calcium aluminum oxide Ca₆Al₇O₁₆ [I4̄3d]
functional: a learned potential, Reuss's bound at 300 K, on a structure that the potential relaxed and DFT didn't
KR (300 K, MLIP): 103.9 GPa

Cs2SrMnF6 [Fm-3m]
functional: a learned potential, Reuss's bound at 300 K, on a structure that the potential relaxed and DFT didn't
KR (300 K, MLIP): 54.8 GPa